Calculated properties

amorphous indium gallium zinc oxide with an atomic ratio of In:Ga:Zn = 1:4:1, O atom (bonded to 1 Ga and 2 Zn; 3.83 Å from the defect) at interstitial H (charge +1; as a hydroxyl; nearest metals Ga at 2.4 Å, Ga at 2.4 Å, Zn at 2.4 Å, Ga at 2.8 Å and Zn at 3.1 Å) by HSE06 on r2SCAN geometries (remark: such values missed their lab check; a learned potential made the glass; the sign means little, as η is near 1) => ¹⁷O quadrupolar coupling constant C_Q 3.37 MHz
gaseous TeMe(NHtBu), name: (tert-butylamido)(methyl)tellurium by CCSD(T)//ωB97X-D3(BJ) (remark: not checked against measurements) => IE_v 7.74 eV, EA_adiab 0.07 eV, anion VDE 1.21 eV